DFT results

When rutile zinc fluoride [#136] is calculated with PBE, the highest Γ-point phonon frequency including LO-TO splitting is 480 1/cm.
When T′-neodymium cuprate is calculated with AM05 (remark: the same as without the splitting, since it is a metal in AM05), the highest Γ-point phonon frequency including LO-TO splitting is 507 1/cm.
Experiment gives BaF2 (Fm-3m) a zone-centre LO phonon of 319 cm⁻¹ (fluorite). We ran r2SCAN on fluorite-type barium fluoride and found that its highest Γ-point phonon frequency including LO-TO splitting is 340 1/cm and its Γ-point LO phonon wavenumber is 340 1/cm.
We ran LDA on alpha-manganese(II,III) oxide (remark: the same as without the splitting, since it is a metal in LDA) and found that its highest Γ-point phonon frequency including LO-TO splitting is 630 1/cm.
When hcp zinc is calculated with optB88-vdW (remark: the same as without the splitting, since it has no polar mode), the highest Γ-point phonon frequency including LO-TO splitting is 106 1/cm.
We ran revPBE+D3 on Ruddlesden-Popper strontium orthotitanate and found that its highest Γ-point phonon frequency including LO-TO splitting is 721 1/cm.
When perovskite potassium tantalate is calculated with r2SCAN, the highest Γ-point phonon frequency including LO-TO splitting is 798 1/cm.
We ran rev-vdW-DF2 on monoclinic cupric oxide (remark: the same as without the splitting, since it is a metal in rev-vdW-DF2) and found that its highest Γ-point phonon frequency including LO-TO splitting is 525 1/cm.